[TASK on r2SCAN geometries] P63mc 4H-SiC with 1.56% substitution of Si by V (7.6×10²⁰ cm⁻³), ordered array of neutral impurities on quasi-cubic (k) sites, 4 nearest-neighbor C, pure host's r2SCAN lattice, local symmetry C1h, spin-orbit coupling neglected (remark: not checked against measurements; another form is close in energy, and other methods may prefer it): calculated average energy of the second-lowest in-gap majority-spin V d state, referenced to the valence band maximum = 1.91 eV, calculated bottom of the second-lowest majority-spin V d level in the gap (above the valence band edge) = 1.88 eV, calculated top of the second-lowest majority-spin V d level in the gap (above the valence band edge) = 1.94 eV, filling of the second-lowest in-gap V d level (majority spin) = 0.0 %, share on V of the second-lowest majority-spin V d level in the gap = 85 %
[HSE06] interstitial H in amorphous In-Ge oxide (In:Ge = 5:1), mean over samples (remark: a learned potential made the glass; not checked against measurements; the RPA puts such levels lower in energy; some of its traps are shallow in r2SCAN, and may ionise in a larger cell): trap depth below EC of the (+1/-1) level, with the energetically preferred site taken for each charge = -0.81 eV